compound, space group, case, theory, remark, result
Cd7SSe2Te4, #8, "point defect Hg_Cd (site 4 of 7), 1 in every 14 substituted", GGA-PBEsol, -, substitution energy E_sub 0.74 eV
ZrNi2Si2, #139, -, vdW-DF, -, density of states within about 0.4 eV of the Fermi energy 0.613 states/eV per atom
MnZnGa4O8, #216, -, MACE-MPA-0 (machine-learned potential), -, K_0 163 GPa
ScRhCoIn, #216, "(110)-oriented surface, 4.4 Å thick film", PBEsol+DMFT, -, highest long-lived on-site d-electron moment in the paramagnetic (PM) phase 0.623 μ_B; maximum equal-time d-shell moment 1.504 μ_B; quasiparticle mass enhancement 1.724
Co2PdNi5, #160, -, PET-OMat-S (machine-learned potential), -, G_Hill 89.50 GPa; VRH Young's modulus 231.0 GPa; c11 327.6 GPa; c12 125.6 GPa; c13 100.1 GPa; c33 348.9 GPa
ZrTiAs2, #164, "(11-20)-oriented surface, 9.2 Å thick film", GGA-PBEsol, -, work function 4.10 eV
Cs2P3, Fmmm, -, AM05, -, formation energy from the elements -0.48 eV per atom
Ga2Te3Se2, C2/m, -, rVV10, doubtful, orientationally averaged effective hole mass (harmonic average) 0.502 mₑ
MgHf2Ni4Al, P-3m1, "(10-10) surface, 10.7 Å film", HSEsol, -, density of states within about 0.2 eV of the Fermi energy 0.415 states/eV per atom
In6ReSe7, #146, two solute atoms near each other, r2SCAN+rVV10, -, total magnetic moment per cell 4 μ_B
ScCoCuIn, #216, "(110)-oriented surface, 4.4 Å thick film", r²SCAN, doubtful: it includes the strain energy of another functional's geometry, surface formation energy 1.47 J m-2
Pd8Zn2Sb, C2/m, "(110) surface, 7.7 Å film", r2SCAN+SOC, -, density of states within about 0.2 eV of the Fermi energy 0.410 states/eV per atom